compound; symmetry; theory; ρ_calc [g/cm³]; average nearest-neighbor distance ⟨dNN⟩ [Å]; unit-cell parameter a [Å]; c [Å]; average distance from Co to its 4 nearest neighbors [Å]; average distance from Rh to its 4 nearest neighbors [Å]
tetragonal Ti4Zr2CoRh5; I4/mmm, #139; GGA-PBEsol; 8.708; 2.637; 4.229; 20.20; 2.624; 2.584